Computed values

Crystal & Symmetry & System & Theory & Remark & Magnetization M [Bohr magnetons per atom] \\
\hline
CdMnTe$_{2}$ & Cm, no. 8 & (001) in-plane biaxial strain of -0.75% & PBE & - & 0.00 \\
Bi$_{2}$Mn$_{2}$O$_{3}$Se$_{2}$ & I4/mmm, no. 139 & - & r²SCAN+rVV10 & not the ground state & 1.11 \\
TiCo2Ni & P4/mmm & - & LDA & - & 0.26 \\
BiFe$_{2}$O$_{6}$Ti & R3, no. 146 & pressurized to 3 GPa & PBEsol & not the ground state & 0.90 \\
K$_{3}$Nb$_{3}$Ni$_{2}$O$_{12}$ & P31m, no. 157 & - & r2SCAN & - & 0.30 \\
O$_{6}$TiY$_{3}$ & P-62m, no. 189 & (0001) in-plane biaxial strain of -1% & PBEsol & - & 0.08 \\
AuCr$_{4}$InS$_{8}$ & F-43m, no. 216 & (001)-layered antiferromagnetic order & PBEsol & - & 0.00 \\
Co$_{6}$FePt$_{7}$ & P4/mmm, no. 123 & - & vdW-DF-cx & - & 1.20 \\
Pt$_{2}$Se$_{4}$Te$_{2}$V & C2/m, no. 12 & uniaxial strain ∥ [010]: -0.8% & PBE+D3(BJ) & - & 0.18 \\
DyPt2Si2 & P4/nmm & - & PBEsol & - & 0.94 \\
Hf$_{10}$Sb$_{5}$V & I422, no. 97 & - & PBE & - & 0.00 \\
GdZnPO & R-3m & - & PBEsol & - & 1.75 \\
V2S5 & Cmmm & started as Cmmm & PBE & - & 0.12 \\
V2Cd9Ga3 & P-3m1 & - & PBE & - & 0.00 \\
MnO$_{8}$SnTa$_{2}$ & C2/m, no. 12 & (110)-layered antiferromagnetic order & vdW-DF-cx & - & 0.00 \\
F$_{6}$LiMnV & P4$_{2}$nm, no. 102 & -2.25% biaxial (110) strain at constant perpendicular cell length & PBEsol & - & 0.78 \\